RhHf3S6 in R-3, rhombohedral was studied in r2SCAN meta-GGA, where its volume equals 20 A^3/atom.